W5Ta (Cmmm) was studied in MACE-MPA-0 (machine-learned potential), where its mean atomic volume equals 16.4 Å3/atom.
Within r²SCAN, CsCl-type CaPd (Pm-3m) is found to have a mean atomic volume of 21.7 Å3/atom.
Within PBE, HgZn3S3Se (P3m1) is found to have a mean atomic volume of 22.6 Å3/atom.
Within r²SCAN+D3(BJ)-ATM, Cs4BiTaCl12 (R-3m) (-1% isotropic strain within the (0001) plane) is found to have a mean atomic volume of 31.7 Å3/atom.
HfZrRuN3 (P21/m) was studied in PET-OMat-S (machine-learned potential), where its mean atomic volume equals 11.5 Å3/atom.
Within PBE, PbZnTe2 (I4/mcm) (at 8 GPa) is found to have a mean atomic volume of 25.1 Å3/atom.
Within PBE, LiCuBr2 (P4/mmm) is found to have a mean atomic volume of 20.2 Å3/atom.
Within SevenNet-0 (machine-learned potential), MnSiO4 (Cmmm) (+1% biaxial strain in the (001) plane) is found to have a mean atomic volume of 9.0 Å3/atom.
Within PET-OMat-S (machine-learned potential), Tl2AgTiF6 (Fm-3m) is found to have a mean atomic volume of 17.7 Å3/atom.
Within MACE-MPA-0 (machine-learned potential), MgCd5S3Se3 (Pm) is found to have a mean atomic volume of 27.7 Å3/atom.
ordered InP0.5Sb0.5 (R3m) (+2% isotropic strain within the (0001) plane) was studied in PBE, where its mean atomic volume equals 32.2 Å3/atom.
MgPtAs2 (R3m) was studied in LDA, where its mean atomic volume equals 23.2 Å3/atom.
Within SevenNet-l3i5 (machine-learned potential), CdHgPBr (Pmm2) (remark: doubtful: it relaxed to a cell whose proportions differ from the given one's by over 8%) is found to have a mean atomic volume of 31.5 Å3/atom.
Within PBE+D3(BJ), MoReSn2S8 (P3m1) (-1% biaxial strain in the (0001) plane) is found to have a mean atomic volume of 19.3 Å3/atom.
BaCdBiF (P4/nmm) was studied in PBE, where its mean atomic volume equals 27.8 Å3/atom.
Within MACE-MPA-0 (machine-learned potential), RuRhAl2 (Fm-3m) is found to have a mean atomic volume of 13.5 Å3/atom.